the gas-phase dissociation BH(NHMe)2 → BH(NHMe) + NHMe was studied in r2SCAN-D4//ωB97X-D3(BJ) (remark: not checked against measurements), where its 0 K bond dissociation energy equals 4.89 eV.
Within r2SCAN-D4//ωB97X-D3(BJ), the gas-phase dissociation GeMeCl3 → GeCl3 + CH3 (remark: not checked against measurements) is found to have a 0 K bond dissociation energy of 3.06 eV.
Within ωB97M-V//ωB97X-D3(BJ), the gas-phase dissociation SnFI3 → SnI3 + F (remark: not checked against measurements) is found to have a 0 K bond dissociation energy of 4.47 eV.
Within B2GP-PLYP-D3(BJ)//ωB97X-D3(BJ), the gas-phase dissociation AlEtCl → AlCl + C2H5 (remark: not checked against measurements) is found to have a 0 K bond dissociation energy of 1.23 eV.
Within r2SCAN-D4//ωB97X-D3(BJ), the reaction SiFCl₂Br(g) → SiFClBr(g) + Cl(g) (remark: not checked against measurements) is found to have a 0 K bond dissociation energy of 4.62 eV.
the gas-phase dissociation GaH2Me → GaHMe + H was studied in CCSD(T)//ωB97X-D3(BJ) (remark: not checked against measurements), where its 0 K bond dissociation energy equals 3.45 eV.
Within PBE0-D3(BJ)//ωB97X-D3(BJ), the reaction SiH₂Cl(g) → SiHCl(g) + H(g) (remark: not checked against measurements) is found to have a 0 K bond dissociation energy of 2.58 eV.
Within CCSD(T)//ωB97X-D3(BJ), the gas-phase dissociation c-C3H6 → C3H5 (SMILES [CH]1CC1) + H (parent molecule: cyclopropane) (remark: not checked against measurements) is found to have a 0 K bond dissociation energy of 4.61 eV.